crystal  symmetry  case  method  remark  result
reaction Co(CH3N(CH3)CH2CHN(CH3)CH3)Cl* → CoCl* + CH3N(CH3)CH2CHN(CH3)CH3* on Co(0001)  -  -  RPBE//rev-vdW-DF2  this method puts whole depositions too far uphill  Δ<sub>r</sub>E for separately adsorbed species -0.01 eV
wurtzite AlN  P63mc  Mn on Al's site, charge +1, spin 3/2, about Cs symmetry, nucleus: Mn with 4 N at 1.87 to 1.90 Å, part of the defect and with the most spin  r2SCAN on HSE06 geometries  not checked against measurements  ⁵⁵Mn NQCC (eQV_zz/h) 68.9 MHz
non-crystalline In-Zn oxide of metal composition In:Zn = 5:1  -  In atom (bonded to 5 O at 2.00 to 2.21 Å), defect-free, melt-quenched sample 6  HSE06 on r2SCAN geometries  such values missed their lab check, which had only other elements; a learned potential made the glass  C_Q (e²qQ/h) of ¹¹⁵In 346 MHz
Y adatom on Al(111)  -  -  RPBE  the same calculation in r2SCAN+rVV10 missed its lab check on metal adatoms  adatom binding energy relative to the free atom (negative = bound) -3.247 eV
a-Zn<sub>2</sub>SiO<sub>4</sub>  -  reaction Zn-O + HF → Zn-F + H-O of one molecule with one Zn-O bond, reaction product at a typical 2.05 Å bond, attacked Zn 4-fold coordinated by O, leaving O bound to 1 Si and 2 Zn at 104° and 116° to the bond  r2SCAN+rVV10  a learned potential made the glass; other bonds change too  distance between the attacked Zn and the leaving O 2.60 Å; distance from the molecule-derived F to the attacked Zn site 1.95 Å; d(F_molecule–H_transferred) 2.08 Å; distance between the leaving-group oxygen and the transferring hydrogen 1.02 Å
beta-Si<sub>3</sub>N<sub>4</sub>  -  platinum replacing silicon, charge -2, atom: Si with 4 N at 1.69 to 1.80 Å and 1 Pt at 2.42 Å, 2.4 Å from the defect  HSE06 ΔSCF on r2SCAN geometries  such values missed their lab check; the ground state's spin is unsure; the frozen core may make Si's shifts 10 to 20% too large  binding-energy shift of the Si 2p photoemission peak from its position in the defect-free material -1.57 eV
ordered Hf<sub>0.5</sub>Zr<sub>0.5</sub>O<sub>2</sub>  Pc, monoclinic  oxygen–zirconium divacancy, O position, neighbour shell 1 Hf + 2 Zr averaging 2.11 Å, spin moment 0 μB at q = -2, 1 μB at q = -3  DD-r2SCAN  such barriers missed their lab check, and real ones can be far lower  classical electron-capture energy barrier from the crossing of the configuration-coordinate curves, initial charge -2 0.01 eV; E<sub>b</sub> (Marcus), electron capture, q = -2 0.01 eV
α-quartz SiO2  P3221  P on Si's site next to interstitial H, net spin 0 μB at charge 0 and 1 μB at charge -1  DD-r2SCAN  one charge is never the lowest (negative U); such values missed their lab check  energy released on relaxing charge state 0 from the equilibrium geometry of charge state -1 to its own 2.51 eV
isolated Pt adatom on monolayer MoS<sub>2</sub> under 1.5% biaxial tensile strain  -  -  DFT (PBEsol)  the same calculation in r2SCAN+rVV10 missed its lab check on barriers  hopping diffusion barrier E<sub>hop</sub> along the lowest-barrier direction 0.728 eV
amorphous SiO2 on monolayer MoS2  -  O vacancy (charge 0; 1.8 Å into the amorphous SiO2 from the interface; nearest its centre are Si at 1.3 Å, Si at 1.6 Å and O at 2.2 Å) in a stack  PBEsol on HSE06+D3(BJ) geometries  atoms' shifts narrowly missed their lab check; one small model of the interface  defect-induced initial-state S 2p CLS of a single atom at 3.8 Å from the centre of the defect 0.04 eV; defect-induced initial-state S 2p CLS of a single atom at 4.2 Å from the centre of the defect 0.01 eV; defect-induced initial-state Si 2p CLS of a single atom at 4.2 Å from the centre of the defect -0.01 eV
non-crystalline In-Ga oxide of metal composition In:Ga = 2:1  -  O atom (bonded to 2 In and 1 Ga; 2.30 Å from the defect) at interstitial H (charge -1; as H on metal; nearest metals Ga at 1.7 Å, In at 1.9 Å, Ga at 3.0 Å, In at 3.2 Å and In at 3.4 Å)  r2SCAN meta-GGA  not checked against measurements; a learned potential made the glass; the structure isn't a minimum in HSE06; usually not the lowest form at this charge; without the cell's charged background, about 0.2 eV higher per unit of positive charge; with the core hole its sign may differ  initial-state ΔBE(O 1s) vs. the O mean in the defect-free film -0.64 eV; change in the atom's initial-state O 1s binding energy on introducing the defect -0.38 eV
amorphous Ti72C18N10  -  melt-quenched  DFT (PBEsol)  a learned potential made the glass  Fermi-level density of states 0.90 states/(eV atom)
gas-phase dissociative electron attachment e⁻ + SiMe3(NEtMe) → SiMe2(NEtMe)⁻ + CH3  -  -  CCSD(T)//ωB97X-D3(BJ)  not checked against measurements  E<sub>th</sub> (thermochemical, 0 K) 2.94 eV
aqueous Sn(OH)<sub>3</sub>-OSn(OH)<sub>3</sub> + H<sub>3</sub>PO<sub>4</sub> reaction (Sn–O cleavage, SnO<sub>2</sub> cluster model)  -  1 M etchant, 6 more waters treated explicitly, bond from the metal to the incoming group forms first  ωB97M-V/SMD//B3LYP-D4  this method missed its lab check; includes the metal's uptake of water; the metal may hold too few waters; forms with a further bridge, which can be much lower, were left out  ΔG<sub>RC</sub> relative to isolated reactants (T = 25 °C) -125.4 kJ/mol; Gibbs free energy of the first transition state (Sn-O bond formation) relative to the separated reactants at 25 °C -77.1 kJ/mol; G(intermediate) − G(separated reactants) at 25 °C (bond intact, new non-aqua ligand on the metal) -133.8 kJ/mol; second-transition-state Gibbs free energy relative to the reactant asymptote, Sn-O forms and Sn-O breaks, 25 °C -69.1 kJ/mol; Gibbs free energy of the product complex relative to the separated reactants at 25 °C -108.0 kJ/mol
non-polar orthorhombic (Pbcn) Hf0.5Zr0.5O2 with Ge on 3.12% of the cation sites and Ti on 3.12% of the cation sites  -  stress-free, one quasi-random Hf15Zr15GeTiO64 cell  r2SCAN+rVV10  -  Ti effective coordination number 5.7; d<sub>mean</sub>(Ti), bond length 1.962 Å; O effective coordination number 2.9; d<sub>mean</sub>(O), bond length 2.074 Å
m-ZrO<sub>2</sub>(-111) surface, adsorbate-free  -  reaction N2H4 → NHNH2* + H* (dissociative adsorption), periodic cell with a 1.33 nm² cross section  r2SCAN+rVV10  -  saddle-point distance R(H···O) of the bond formed in the reaction 1.23 Å; saddle-point distance R(N···Zr) of the bond formed in the reaction 2.21 Å; TS bond length of the scissile H-N bond 1.31 Å; lower bound on the imaginary frequency of the transition state 932 1/cm
HfO<sub>2</sub>  Pca2<sub>1</sub>, orthorhombic  complex formed by carbon replacing oxygen and carbon replacing oxygen, charge +4, at a 4-fold site of O, C1 symmetry, local vibrational mode: the 2nd highest of 4  r2SCAN meta-GGA  its lab check passed, but had no case like this  change in harmonic wavenumber when both of the defect's carbon-12 atoms are replaced by carbon-13 -32.3 1/cm
wurtzite GaN  P6<sub>3</sub>mc, hexagonal  complex formed by phosphorus replacing nitrogen and interstitial nitrogen, charge 0, spin 1/2, about Cs symmetry, nucleus: Ga with 3 N at 1.92 to 1.93 Å and 1 P at 2.17 Å, 2.17 Å from the atom with the most spin  HSE06 hybrid DFT  -  ⁶⁹Ga quadrupole coupling constant 10.0 MHz; quadrupolar asymmetry parameter η<sub>Q</sub> 0.41; Voronoi atomic spin population ρ -0.002 electrons; integrated s spin density inside the atomic PAW sphere -0.004 electrons; PAW-sphere p spin population of the atom -0.011 electrons; N<sub>d</sub>↑ − N<sub>d</sub>↓ in the atom's PAW sphere 0.004 electrons
Ca atom dissolved interstitially in amorphous Ga<sub>2</sub>O<sub>3</sub>  -  charge +2, Fermi level at the gap centre, ⟨lowest-energy site⟩ averaged over the simulation cells  r2SCAN meta-GGA  not checked against measurements; a learned potential made the glass  formation energy in the Ca-rich limit (bulk Ca reference) -5.83 eV; solution energy relative to a free calcium atom -7.94 eV
amorphous In-Zn oxide (In:Zn = 2:1)  -  Zn atom (bonded to 4 O; 2.76 Å from the defect) at interstitial H (charge +1; as a hydroxyl; nearest metals Zn at 2.4 Å, In at 2.6 Å, Zn at 2.8 Å, In at 2.9 Å and In at 2.9 Å)  LAK on r2SCAN geometries  such values missed their lab check; a learned potential made the glass; the sign means little, as η is near 1  ⁶⁷Zn quadrupolar coupling constant C_Q -14.7 MHz
unpassivated germanium (100) in the p(2×2) tilted-dimer structure  -  surface Ge atom (bonded to 3 Ge, and to C of the adsorbate; 0.3 Å below the adsorbate-free surface's top heavy atom; Ge-Ge 2.47 to 2.57 Å, Ge-adsorbate C 1.99 Å) beside the adsorbed product of the step ZnEt* → Zn* + Et* (earlier: ZnEt2 dissociates at its bond to Et), adsorbed at an areal density of 0.78/nm²  r2SCAN on r2SCAN+rVV10 geometries  the product may have lower forms  atoms-in-molecules (AIM) charge on Ge in the ground state 0.36 e; Bader charge of Ge with the core hole (hole charge included) 0.07 e
ZrN  Fm-3m, cubic  potassium replacing zirconium, rich limits from the elemental reference phases or the onset of spontaneous vacancy formation, neglecting secondary compound phases  PBEsol on r2SCAN geometries  not checked against measurements  solution energy of K under Zr-rich conditions, relative to bulk K 4.30 eV; solution energy of K under N-rich conditions, relative to bulk K 1.32 eV
zinc-blende ZnSe  F-43m, cubic  complex formed by lithium replacing zinc and a hydrogen interstitial, charge 0, atom: Se with 1 Li at 2.39 Å and 3 Zn at 2.41 to 2.43 Å, 2.4 Å from the defect  PBEsol ΔSCF on r2SCAN geometries  such values missed their lab check, which had only other elements  binding-energy shift of the Se 3d photoemission peak from its position in the defect-free material -0.34 eV
reaction of adsorbed MoF5 with adsorbed SiI3 to adsorbed MoF4 and adsorbed SiFI3 on Si-terminated hexagonal MoSi2(10-11)  -  -  harmonic transition-state theory on r2SCAN+rVV10//rev-vdW-DF2  the same calculation in rev-vdW-DF2 missed its lab check on barriers; the surface itself rearranges; the path's real top is probably higher; only an estimate, as no saddle converged  log₁₀(k_−1/s⁻¹), reverse step, per site with θ = 1 for each reacting adsorbate, T = 300 °C -0.9